First-principles data

Q: What does r2SCAN meta-GGA give for Na3SnSi3O9F (space group C2/m) (at 300 K)?
A: The lattice thermal conductivity is 2.6 W/(m K), the isotopically pure lattice thermal conductivity is 2.6 W/(m K), the lattice thermal conductivity in 100 nm grains is 2.1 W/(m K), the lattice thermal diffusivity is 1.2 mm²/s, the isochoric heat capacity is 2.20 MJ/(m³ K) and the heat capacity weighted anharmonic linewidth percent of frequency is 2.9.

Task: estimate the r²SCAN+rVV10 result for trigonal tricalcium dibismuthide (space group P$\bar{3}$m1) (at 300 K).
Answer: lattice thermal conductivity (a) 1.9 W/(m K), lattice thermal conductivity (b) 1.9 W/(m K) and lattice thermal conductivity (c) 2.2 W/(m K)